Within r2SCAN+D3(BJ)-ATM, the (100) surface of Hf2PdCu2 (P4/mbm) (10.2 Å film) is found to have a near-Fermi-level density of states (DOS, window half-width ≈ 0.2 eV) of 0.725 states/eV per atom.

The (110) face of tetragonal Fe1 Mg1 Sc2 (P4/mmm) (slab thickness = 11.0 Å) was studied in HSEsol, where its near-Fermi-level density of states (DOS, window half-width ≈ 0.2 eV) equals 0.523 states/eV per atom.

Within vdW-DF2, the (11-20) face of hexagonal Au1 P1 Sr1 (P-6m2) (slab thickness = 10.6 Å) is found to have a near-Fermi-level density of states (DOS, window half-width ≈ 0.2 eV) of 0.103 states/eV per atom.

Within optB88-vdW, a slab cut parallel to the (11-20) plane of Cu1 Sr1 (approximately 8 Å thick, with Au on the outermost Cu sites) is found to have a near-Fermi-level density of states (DOS, window half-width ≈ 0.2 eV) of 0.514 states/eV per atom.

Within GGA-PBEsol, the (001) face of tetragonal Mo1 Ni2 (I4/mmm) (slab thickness = 5.4 Å) is found to have a near-Fermi-level density of states (DOS, window half-width ≈ 0.2 eV) of 1.028 states/eV per atom.

The (001) surface of Ti5CN4 (I4/mmm) (10.6 Å film) was studied in HSE12s, where its near-Fermi-level density of states (DOS, window half-width ≈ 0.2 eV) equals 0.398 states/eV per atom.

Within rMGGAC, monoclinic As1 P1 (P2/m) is found to have a near-Fermi-level density of states (DOS, window half-width ≈ 0.2 eV) of 0.109 states/eV per atom.

Within r2SCAN+rVV10, hexagonal Co1 Ir1 (P-6m2) is found to have a near-Fermi-level density of states (DOS, window half-width ≈ 0.2 eV) of 0.804 states/eV per atom, an average Fermi velocity of 4.166 10⁵ m/s, a near-EF spin polarization of -26.35 % and a highest spin magnetic moment among all atomic sites of 2.112 Bohr magnetons.

The (101) surface of CaPd4Sn2 (I4/mcm) (11.6 Å film) was studied in r²SCAN, where its near-Fermi-level density of states (DOS, window half-width ≈ 0.2 eV) equals 0.420 states/eV per atom.

The (10-10) face of hexagonal Co1 Pt5 (P-62m) (slab thickness = 4.1 Å) was studied in HISS, where its near-Fermi-level density of states (DOS, window half-width ≈ 0.2 eV) equals 0.439 states/eV per atom, its near-EF spin polarization equals -27.52 % and its highest spin magnetic moment among all atomic sites equals 2.653 Bohr magnetons.

The (001) face of orthorhombic Ca1 Ga2 Ni1 (Cmcm) (slab thickness = 17.2 Å) was studied in optPBE-vdW, where its near-Fermi-level density of states (DOS, window half-width ≈ 0.2 eV) equals 0.513 states/eV per atom.

A (001) film of Ba3Ag2Sn2 (about 8 Å thick (on the ordered crystal's own axes), with In for the outermost Sn) was studied in HSEsol, where its near-Fermi-level density of states (DOS, window half-width ≈ 0.2 eV) equals 0.888 states/eV per atom.